We ran VASP (PBEsol) on P-doped ZnTe (10^19.42 cm⁻³) grown at 600 °C with an anion share of 0.3 and found that its log10 of the holes per cm³ is 19.42, its acceptor level is 0.0447 eV and its supersaturation is -0.0963 eV. When the (11-20) surface of Ca2IrBe (P-3m1) is calculated with r²SCAN, the surface energy is 0.93 J/m².